crystal, symmetry, theory, result
PbInGaO4, Imma, HSE06, density 7.886 g/cm³; mean distance to the nearest neighbour 2.082 Å; lattice constant a 6.123 Å; lattice constant b 6.981 Å; lattice constant c 8.981 Å; mean distance from In to its 6 nearest neighbours 2.218 Å
V3InO6, R3, r2SCAN, density 5.621 g/cm³; mean distance to the nearest neighbour 1.998 Å; lattice constant a 5.159 Å; lattice constant c 13.98 Å; mean distance from In to its 6 nearest neighbours 2.197 Å; mean distance from V to its 6 nearest neighbours 2.032 Å
NbW3Pt2Al6, R3m, r2SCAN, density 11.13 g/cm³; mean distance to the nearest neighbour 2.560 Å; lattice constant a 5.108 Å; lattice constant c 23.69 Å; mean distance from W to its 16 nearest neighbours 2.973 Å; mean distance from Nb to its 16 nearest neighbours 2.987 Å
Ba3LaSr4Zn2, Amm2, r2SCAN, density 3.708 g/cm³; mean distance to the nearest neighbour 3.658 Å; lattice constant a 5.810 Å; lattice constant b 5.813 Å; lattice constant c 27.37 Å; mean distance from Ba to its 13 nearest neighbours 3.999 Å
RhAg2Au6, Immm, r2SCAN, density 16.27 g/cm³; mean distance to the nearest neighbour 2.849 Å; lattice constant a 4.091 Å; lattice constant b 8.631 Å; lattice constant c 8.677 Å; mean distance from Au to its 12 nearest neighbours 2.888 Å
Ru4SbAs3S4, P1, HSE06, density 7.381 g/cm³; mean distance to the nearest neighbour 2.342 Å; lattice constant a 5.962 Å; lattice constant b 5.946 Å; lattice constant c 6.046 Å; mean distance from As to its 4 nearest neighbours 2.450 Å
K2PbW2O8, R-3m, HSE06, density 5.738 g/cm³; mean distance to the nearest neighbour 1.964 Å; lattice constant a 6.120 Å; lattice constant c 20.90 Å; mean distance from W to its 4 nearest neighbours 1.781 Å
K3Mg2ZnAs3O12, C2, HSE06, density 2.898 g/cm³; mean distance to the nearest neighbour 1.873 Å; lattice constant a 17.68 Å; lattice constant b 7.923 Å; lattice constant c 5.587 Å; β of the conventional cell 108.4 °
SbAs3P12, R3m, rev-vdW-DF2, density 3.644 g/cm³; mean distance to the nearest neighbour 2.365 Å; lattice constant a 6.997 Å; lattice constant c 23.16 Å; mean distance from As to its 3 nearest neighbours 2.388 Å; mean distance from Sb to its 3 nearest neighbours 2.547 Å
AgAuSnTiTe4, C2, r2SCAN, density 6.151 g/cm³; mean distance to the nearest neighbour 2.702 Å; mean distance from Ag to its 4 nearest neighbours 2.818 Å; mean distance from Au to its 4 nearest neighbours 2.766 Å
Mo2WPt6Cu2Ni, Amm2, r2SCAN, density 16.84 g/cm³; mean distance to the nearest neighbour 2.675 Å; lattice constant a 7.502 Å; lattice constant b 3.896 Å; lattice constant c 11.69 Å; mean distance from Cu to its 12 nearest neighbours 2.697 Å
Al8N4P2SbAs, Pm, r2SCAN, density 3.555 g/cm³; mean distance to the nearest neighbour 2.052 Å; lattice constant a 5.919 Å; lattice constant b 3.387 Å; lattice constant c 12.53 Å; β of the conventional cell 99.52 °
Ga2BiSbS4, P2/m, r2SCAN, density 5.418 g/cm³; mean distance to the nearest neighbour 2.820 Å; mean distance from Bi to its 6 nearest neighbours 2.846 Å; mean distance from Sb to its 6 nearest neighbours 2.800 Å
TaRuCuPt3, R3m, PBEsol, density 17.20 g/cm³; mean distance to the nearest neighbour 2.497 Å; lattice constant a 5.198 Å; lattice constant c 11.53 Å; mean distance from Cu to its 6 nearest neighbours 2.437 Å; mean distance from Pt to its 6 nearest neighbours 2.545 Å
CsRb3TeSSe4, Cm, HSE06, density 3.885 g/cm³; mean distance to the nearest neighbour 2.822 Å; lattice constant a 11.27 Å; lattice constant b 8.016 Å; lattice constant c 8.195 Å; β of the conventional cell 92.38 °
Nb4BC, Fdd2, r2SCAN, density 7.558 g/cm³; mean distance to the nearest neighbour 2.184 Å; lattice constant a 10.01 Å; lattice constant b 11.05 Å; lattice constant c 6.268 Å; mean distance from C to its 6 nearest neighbours 2.203 Å
Ru2IrRhCo3, Pm, PBEsol, density 12.85 g/cm³; mean distance to the nearest neighbour 2.535 Å; lattice constant a 4.545 Å; lattice constant b 2.624 Å; lattice constant c 14.69 Å; β of the conventional cell 95.92 °
Mn4AlFeCo2C8, C2, PBEsol, density 5.486 g/cm³; mean distance to the nearest neighbour 1.825 Å; lattice constant a 6.059 Å; lattice constant b 8.475 Å; lattice constant c 6.090 Å; β of the conventional cell 90.15 °
Zr3Nb3Sn2Pb, P-62m, r2SCAN, density 8.548 g/cm³; mean distance to the nearest neighbour 2.883 Å; lattice constant a 7.671 Å; lattice constant c 3.801 Å; mean distance from Nb to its 4 nearest neighbours 2.820 Å
ZrTiSn2S4Se4, P-1, r2SCAN+D3(BJ), density 4.736 g/cm³; mean distance to the nearest neighbour 2.558 Å; lattice constant a 7.070 Å; lattice constant b 7.141 Å; lattice constant c 7.340 Å; mean distance from Zr to its 6 nearest neighbours 2.621 Å
MnPdAu4Ni6, Pmm2, PBEsol, density 13.55 g/cm³; mean distance to the nearest neighbour 2.544 Å; lattice constant a 2.729 Å; lattice constant b 4.326 Å; lattice constant c 13.51 Å; mean distance from Pd to its 12 nearest neighbours 2.708 Å
SiGeC3, Cm, r2SCAN, density 4.472 g/cm³; mean distance to the nearest neighbour 1.729 Å; lattice constant a 10.25 Å; lattice constant b 3.038 Å; lattice constant c 7.481 Å; β of the conventional cell 119.3 °
ZrTiTe2Se2, P2/m, r2SCAN+D3(BJ), density 5.769 g/cm³; mean distance to the nearest neighbour 2.657 Å; lattice constant a 6.530 Å; lattice constant b 3.772 Å; lattice constant c 12.91 Å; β of the conventional cell 90.06 °
Ta3VPt8Ni4, I222, r2SCAN, density 17.33 g/cm³; mean distance to the nearest neighbour 2.682 Å; lattice constant a 5.393 Å; lattice constant b 7.879 Å; lattice constant c 10.77 Å; mean distance from Ta to its 12 nearest neighbours 2.730 Å